Calculated properties

the gas-phase dissociative electron attachment e⁻ + Ag(allyl) → Ag⁻ + allyl by CCSD(T)//ωB97X-D3(BJ) (remark: not checked against measurements) → thermochemical threshold energy at 0 K 0.05 eV
electron-impact cracking of MoO(NH2) gas to Mo(NH2)⁺ + O + 2e⁻ by CCSD(T)//ωB97X-D3(BJ) (remark: not checked against measurements; some of this molecule's thresholds have a large triples correction) → thermochemical threshold energy at 0 K 13.40 eV
MgF⁻ + NH2 channel of dissociative attachment to MgF(NH2) in the gas phase by PBE0-D3(BJ)//ωB97X-D3(BJ) (remark: not checked against measurements) → thermochemical threshold energy at 0 K 2.01 eV
gas-phase dissociative electron attachment e⁻ + AlEtCl2 → AlEtCl⁻ + Cl by r²SCAN-D4//ωB97X-D3(BJ) (remark: not checked against measurements) → thermochemical threshold energy at 0 K 3.67 eV